Calculated properties

Q: What does SevenNet-l3i5 (machine-learned potential) give for hexagonal FePd5 (#189) (remark: without LO-TO splitting)?
A: The maximum zone-center phonon frequency (no LO-TO splitting) is 204 1/cm.

Task: estimate the r2SCAN result for ScInCaSe3 (Cmcm) (remark: without LO-TO splitting).
Answer: maximum zone-center phonon frequency (no LO-TO splitting) 285 1/cm

Task: estimate the PET-MAD-S 1.6 (machine-learned potential) result for monoclinic InGa3AlAs2Sb3 (#8) (at a pressure of 1.5 GPa) (remark: without LO-TO splitting).
Answer: maximum zone-center phonon frequency (no LO-TO splitting) 338 1/cm

Q: What does r2SCAN give for rhombohedral SrCaTe2 (#166) (remark: without LO-TO splitting)?
A: The maximum zone-center phonon frequency (no LO-TO splitting) is 194 1/cm.

Task: estimate the r2SCAN result for rhombohedral In2Al3P2Sb3 (#160) (remark: without LO-TO splitting).
Answer: maximum zone-center phonon frequency (no LO-TO splitting) 420 1/cm

Q: What does HSE06 give for ScPdAgZn (F-43m) (remark: without LO-TO splitting)?
A: The maximum zone-center phonon frequency (no LO-TO splitting) is 222 1/cm.

Task: estimate the r2SCAN result for cubic Fe2Ni (#227) (remark: doubtful; without LO-TO splitting).
Answer: maximum zone-center phonon frequency (no LO-TO splitting) 486 1/cm

Task: estimate the PET-OMat-S (machine-learned potential) result for Pb3MgPtTe5 (R3m) (remark: without LO-TO splitting).
Answer: maximum zone-center phonon frequency (no LO-TO splitting) 197 1/cm